Calculated properties

LAK run on Rb2AgAuH6 in I4/mmm, (100) surface, 5.8 Å film (remark: doubtful: it includes the strain energy of another functional's geometry) finished: surface energy γ = 0.21 J/m²
MVS run on LaIr2Al3 in P6/mmm, neutral Al interstitial, 36-atom cell finished: DOS within ~0.4 eV of EF = 0.452 states/eV per atom
WC run on ordered GaP0.4As0.4Sb0.2 in #5 finished: calculated widest DOS gap near the Fermi level EF = 0.827 eV, calculated energy separation between the highest filled and lowest empty states = 0.827 eV
HSE06 run on Ti2V2ZnAlC2 in Imm2 finished: DOS within ~0.4 eV of EF = 0.351 states/eV per atom
HSE06 run on CdZn2S2Te in #156, neutral vacancy on the Te sublattice, relative to the pure elements, supercell of 24 atoms (remark: doubtful: it includes the strain energy of another functional's geometry) finished: E_f = 3.13 eV
PBEsol run on manganese ruthenium zinc nitride (Mn2RuZnN) in #123, neutral vacancy on the N sublattice, relative to the pure elements, supercell of 40 atoms finished: E_f = 1.27 eV
r²SCAN run on wurtzite CdTe in P63mc, neutral Cd-on-Te antisite, 36-atom cell, Te-rich (remark: doubtful) finished: E_f = 4.60 eV
BEEF-vdW run on 4Hb-tantalum diselenide in #194, substitutional S on the Se site (site 2 of 2), 1 out of 32 (remark: doubtful: the cells may differ in a second way, such as a distortion that only some of them made, so their differences needn't come from the stated change) finished: DOS within ~0.4 eV of EF = 0.538 states/eV per atom